Calculated properties

α-cristobalite SiO2(101) slab with 4.9 single Si–OH groups per square nanometer of surface, reaction O-H* + GeCl4 → O-GeCl3* + HCl (first ligand exchange), 1.63 nm² cell
functional: r2SCAN+rVV10
remark: so low a frequency is only rough
lower limit for the imaginary reaction-coordinate frequency of the activated complex: 76 cm-1